1. rhombohedral In₂AlGaO₆ (No. 146): MACE-MPA-0 (machine-learned potential) shear modulus (VRH average) 79.49 GPa, polycrystalline Young's modulus (Hill) 207.8 GPa, highest zone-center phonon frequency of the computed cell 628.8 1/cm, enthalpy of mixing ΔH_mix from the R32 end members InGaO₃ and InAlO₃ -1.654 meV/atom, ν (Hill average) 0.307, longitudinal wave speed c_L in a polycrystal 6.752 km/s